| Compound | System | Theory | Closest nonbonded contact between adsorbate H and surface Co [Å] |
|---|---|---|---|
| BuSH adsorbed on Co(0001), with a full layer of H in fcc hollows | coverage 1.19 per nm², intact | r2SCAN+rVV10 | 2.94 |